First-principles data

When Al2 Ga2 Mn3 in C2/m is calculated with r2SCAN meta-GGA, the mass per unit volume is 6.01 g/cm^3, the E_hull (compound itself excluded from the hull) is 37 meV per atom, the atomization energy per atom is 3.45 eV/atom and the total density of states (TDOS) at EF is 0.38 per eV per atom.
When Bi2 In1 Se4 in R-3m is calculated with optB88-vdW, the mass per unit volume is 7.08 g/cm^3, the E_hull (compound itself excluded from the hull) is 36 meV per atom and the total density of states (TDOS) at EF is 0.85 per eV per atom.
We ran DFT (PBEsol) on O14 Sn5 Ti5 in P1 and found that its mass per unit volume is 5.36 g/cm^3 and its E_hull (compound itself excluded from the hull) is 155 meV per atom.
When Ge2 N2 Sr3 in P21/m is calculated with r2SCAN meta-GGA, the mass per unit volume is 4.63 g/cm^3, the E_hull (compound itself excluded from the hull) is -11 meV per atom, the atomization energy per atom is 4.06 eV/atom and the total density of states (TDOS) at EF is 0.15 per eV per atom.
We ran r2SCAN meta-GGA on NiPdTe in P21/m and found that its mass per unit volume is 9.71 g/cm^3, its atomization energy per atom is 3.84 eV/atom and its total density of states (TDOS) at EF is 0.701 per eV per atom.
We ran r2SCAN meta-GGA on Al3 Mn2 Pa3 in C2/m and found that its mass per unit volume is 9.55 g/cm^3, its E_hull (compound itself excluded from the hull) is 48 meV per atom, its atomization energy per atom is 4.78 eV/atom and its total density of states (TDOS) at EF is 1.03 per eV per atom.
We ran r²SCAN+rVV10 on Ge1 Ni1 Sc2 in P21/m and found that its mass per unit volume is 5.21 g/cm^3, its E_hull (compound itself excluded from the hull) is 38 meV per atom, its atomization energy per atom is 5.10 eV/atom and its total density of states (TDOS) at EF is 0.17 per eV per atom.
When Cu1 In1 S1 Se1 in I212121 is calculated with r²SCAN+rVV10, the mass per unit volume is 5.34 g/cm^3, the E_hull (compound itself excluded from the hull) is 4 meV per atom and the atomization energy per atom is 3.72 eV/atom.